Formula; Space group; System; Theory; Remark; Result; measured
AuNbS₃; P2₁/m; 2D form, 2L; TASK; -; calculated minimum direct band gap 0.654 eV; -
cubic Cu₃N; -; -; DFT-HSE06; -; "calculated max. energy gap near EF 0.912 eV; calculated highest occupied to lowest unoccupied eigenvalue gap 0.912 eV"; band gap = 1.75 eV
TaNi₁₄Zn; P4/mmm; -; PBEsol+DMFT; -; "largest persistent d-electron local moment in the paramagnet 0.332 μ_B; largest instantaneous d-shell magnetic moment 1.046 μ_B"; -
Sc₂In₃Ga₃N₈; Cm; neutral missing gallium atom (site 3 of 3), supercell size: 32 atoms; DFT-PBEsol; doubtful: the cell, or its vacuum, may be too small for this result; "calculated max. energy gap near EF 0.337 eV; calculated highest occupied to lowest unoccupied eigenvalue gap 0.000 eV"; -
MgIn₂Ga₂; P4/mbm; -; DFT-r2SCAN; -; "a-axis lattice constant 7.300 Å; c lattice constant 4.127 Å; crystallographic density Dx 5.941 g cm⁻³; mean nearest-neighbour distance 2.748 Å; minimum interatomic distance 2.557 Å"; -
Hg₅ZnS₆; P3m1; -; DFT-PBEsol; -; calculated highest occupied to lowest unoccupied eigenvalue gap 0.000 eV; -
La₂Sc₂Ge₂N; I4/mmm; -; DFT-PBEsol; -; ΔEf -1.24 eV per atom; -
Sr₂CrTaO₆; I4/m; neutral missing oxygen atom (6-fold site), 30-atom supercell, referenced to the pure elements; DFT-HSE06; "not the ground state; doubtful: it includes the strain energy of another functional's geometry"; energy of formation 5.93 eV; -
CrNi₅; P4/mmm; (110) slab, 3.5 Å thin film; MACE-MPA-0 (machine-learned potential); -; E_surf 2.25 J m⁻²; -
EuHCl; P4/nmm; La substituting for Eu, 1 in 8; PBEsol+SOC; doubtful; "total spin moment ms of the cell 48.84 μ_B; largest local spin magnetic moment μ_spin 6.600 μ_B; maximum absolute site-resolved orbital moment m_orb 0.124 μ_B"; -
Zr₂TiNbN₄; P4mm; (110) slab, 8.9 Å thin film; DFT-PBEsol; -; DOS near EF (about ±0.2 eV) 0.393 states/eV per atom; -
Sc4HfRu; P4/mmm; (110) surface, 9.0 Å film; r²SCAN+SOC; -; workfunction 3.43 eV; -